{"formula": "bare (0001)-oriented cobalt surface", "case": "O atom (in ClMoO2; bonded to Mo, and to Co of the surface) of the adsorbed product of the step MoO2Cl2 → MoO2Cl* + Cl*, coverage 1.19 per nm²", "xc": "RPBE ΔSCF on r2SCAN+rVV10 geometries", "remark": "its lab check passed, but had no case like this; the product may have lower forms", "O 1s core-level binding energy relative to EF (calibrated against one experimental peak) [eV]": 530.06}
{"formula": "hydrogen-passivated Si(100)-2×1 surface with a single H on every dimer atom", "case": "O atom (in C5H12CuNO; bonded to C and Cu) of the adsorbed product of the step Si-H* + Cu(dmap)2 → Si-Cu(dmap)* + Hdmap (dmap = 1-dimethylamino-2-propoxo), coverage 0.85 per nm²", "xc": "HSE06 ΔSCF on r2SCAN+rVV10 geometries", "remark": "its lab check passed, but had no case like this; the product may have lower forms", "O 1s core ionization energy (relative to the vacuum level of the surface with no adsorbate, calibrated using one experimental peak) [eV]": 534.02}
{"formula": "OH-terminated α-cristobalite SiO₂(101) bearing 4.9 single Si–OH groups per square nanometer", "case": "O atom (in a molecule with no bond to the surface; bonded to C and Pd; one of 4 alike) of intact adsorbed Pd(acac)2, coverage 0.61 per nm²", "xc": "HSE06 ΔSCF on r2SCAN+rVV10 geometries", "remark": "its lab check passed, but had no case like this", "O 1s core ionization energy (relative to the vacuum level of the surface with no adsorbate, calibrated using one experimental peak) [eV]": 537.85, "O 1s BE shift from the substrate signal [eV]": -0.10}
{"formula": "Ru(0001) with a quarter monolayer of atomic oxygen adsorbed at hcp hollows in a (2×2) arrangement", "case": "O atom (bonded to C, and to Ru of the surface; accepting an H bond from O) of intact adsorbed 2,2,6,6-tetramethyl-3,5-heptanedione (enol), coverage 0.57 per nm²", "xc": "PBEsol ΔSCF on r2SCAN+rVV10 geometries", "remark": "its lab check passed, but had no case like this", "O 1s core-level binding energy relative to EF (calibrated against one experimental peak) [eV]": 531.30}